Calculated properties

Compound	Space group	Theory	Average volume per atom [Å^3/atom]
perovskite CeTaN3	Pnma	B3LYP	12.8
LiFeS2	R3m	r²SCANh	20.0